Calculated properties

monoclinic CdSbS₂Br [C2/m], Si_Sb center, 25% Si
functional: r²SCAN
calculated energy gap between occupied and unoccupied states: 0.870 eV

hexagonal HfZrN₂ [P-6m2]
functional: LDA
heat of formation: -2.14 eV/atom

(11-20)-oriented rhombohedral MgHgTe₂ surface [R3m], 9.2 Å film
functional: revTPSS
ionisation energy: 5.43 eV

monoclinic Al₂GeSiO₇ [Cm]
functional: PBE
calculated direct gap Eg,dir: 3.581 eV